gaseous MgCp(OSiMe3)⁻, doublet, anion of: (cyclopentadienyl)(trimethylsiloxo)magnesium
functional: ωB97X-D3(BJ)
zero-point energy: 5.396 eV

Pt(MeCp)Me3 adsorbed on Ru(0001), with a quarter layer of O in hcp hollows (2×2), molecularly adsorbed at 0.99 per nm²
functional: vdW-DF2
remark: not checked against measurements; partly dissociated, with a bond stretched by over 18%
adsorption energy (negative if bound): -0.33 eV

Nb2O5 (amorphous), reaction Nb-O + H2 → Nb-H + H-O of one molecule with one Nb-O bond, host alone without the guest molecule, one representative 1.89 Å bond in a 139° Nb–O–Nb linkage, with 7 O ligands on the Nb to be attacked and 2 Nb on the leaving O
functional: r2SCAN+rVV10
remark: a learned potential made the glass
Bader charge of the attacked Nb: 2.85 e
Bader charge of the leaving O: -1.13 e

Ge(110), with one H on each top Ge atom, etch step (*Ge)(*GeH)2GeH + HBr(g) → (*GeH)2GeHBr + *GeH (HBr breaking the Ge-Ge back bond), 1.36 nm² cell
functional: r2SCAN+rVV10
length of the new Ge-Br bond in the product: 2.35 Å
length of the new Ge-H bond in the product: 1.54 Å

acid hydrolysis of the Si-O bond in the Si(CH2CH2CF3)(CH3)2-OSiH3 cluster model of a silylated oxide or low-k film by H3O⁺ in aqueous solution, microsolvated by 3 extra waters, 1 mol/L etchant, associative route
functional: LC-ωPBE-D3(BJ)/SMD//B3LYP-D4
remark: this method missed its lab check; the change with temperature is unreliable; probably too high, as the hydronium must stay beside the bond
log10 of the Eyring rate per bond in s⁻¹ (80 °C, 1 mol/L of etchant): -3.7
log10 of the Eyring rate per bond in s⁻¹ (160 °C, 1 mol/L of etchant): -2.4

HfS2, P-3m1 phase, with 1.04% of S replaced by N (3.1 × 10^20 cm^-3), bulk layered structure, periodically repeated neutral impurities, r2SCAN+rVV10 lattice of the pure host, spin-orbit coupling not included
functional: r2SCAN on r2SCAN+rVV10 geometries
remark: not checked against measurements
shift on doping of the lowest level into which the conduction band edge splits: -0.035 eV
spectral weight of the lowest level into which the conduction band edge splits: 78 %
shift on doping of the second-lowest level into which the conduction band edge splits: 0.324 eV
spectral weight of the second-lowest level into which the conduction band edge splits: 12 %

cubic In2O3, complex formed by an indium monovacancy and indium-site zinc (V_In–Zn_In), on In bonded to 6 O at 2.18 Å on average and In bonded to 6 O at 2.19 Å on average, magnetization 0 μB per cell at charge -2 and 1 μB per cell at charge -3, not the lowest-energy form at charge -2
functional: DD-r2SCAN
remark: one charge is never the lowest (negative U); a lower electronic state was found; the pair isn't bound at some charges; one vibration describes it poorly; the host also self-traps holes; from an extrapolated curve; such barriers missed their lab check, and real ones can be far lower
Marcus capture barrier (hole capture at charge -3): 0.05 eV

ordered Hf0.5Zr0.5O2 [Pc], complex formed by an oxygen monovacancy and an oxygen monovacancy (V_O–V_O), Hf2Zr2-coordinated O site (⟨d⟩ 2.19 Å) and Hf2Zr2-coordinated O site (⟨d⟩ 2.19 Å), net magnetization 1 μB at charge +1, 0 μB at charge 0, charge +1 in a metastable form
functional: HSE
remark: such barriers missed their lab check, and real ones can be far lower
classical capture barrier from the configuration-coordinate curves (electron capture at charge +1): 0.30 eV
Marcus capture barrier (electron capture at charge +1): 0.30 eV

reactant complex of the gas-phase ligand exchange Ir(EtCp)(CO)2 + AlCl3 → IrCl(CO)2 + Al(EtCp)Cl2, total electron spin 0
functional: ωB97M-V//ωB97X-D3(BJ)
remark: not checked against measurements
enthalpy at 298 K relative to the separated reactants: -139.0 kJ/mol

a-In–Ga–Zn–O with cation ratio In:Ga:Zn = 3:1:1, Zn atom (neighbours O at 1.93, 2.06, 2.07 and 2.08 Å; nearest metal In at 3.06 Å; 3.12 Å from the defect) at an O vacancy holding one H (charge 0; as H on metal; the missing O was bonded to 2 In and 2 Zn; nearest metals Zn at 1.9 Å, In at 2.3 Å, In at 2.3 Å, Zn at 2.5 Å and Zn at 3.1 Å)
functional: LAK on r2SCAN geometries
remark: a learned potential made the glass; it may ionize in a larger cell; this form is never the stable one in HSE06
net s spin on the atom (in its PAW sphere): 0.017 electrons
net p spin on the atom (in its PAW sphere): 0.012 electrons
net d spin on the atom (in its PAW sphere): 0.008 electrons

4H-SiC (0001) bearing a single OH on each uppermost Si atom, ordered monolayer of the aminosilane C15H35NOSi (O-H* + R-SiMe2(NMe2) → O-SiMe2R* + HNMe2, R = 11-hydroxyundecyl), 2.44 × 10¹⁴ molecules/cm², 1 per cell
functional: rev-vdW-DF2
remark: on the hexagonally stacked one of this polytype's two terraces
number of gauche bonds in the tails: 0 per cell
mean number of bonds to the surface: 1 per molecule
bond length from the molecule's Si to the surface's O: 1.68 Å

gallium dangling bond back-bonded to three arsenic atoms near the interface of Al2O3 with the (110) surface of In0.5Ga0.5As, 1.2 Å into the In0.5Ga0.5As from interface 1, the upper (110) face of In0.5Ga0.5As against Al2O3, total charge -1, reaction: Ga-H + H in a bond of the channel → bare Ga + H2
functional: HSE
remark: one path at one site in one model; the bonds that change differ from those named; not checked against measurements
energy of the initial state relative to the neutral dangling bond alone, H2 in the gas and an electron at the conduction edge of In0.5Ga0.5As: 0.66 eV
energy of the transition state relative to the neutral dangling bond alone, H2 in the gas and an electron at the conduction edge of In0.5Ga0.5As: 1.57 eV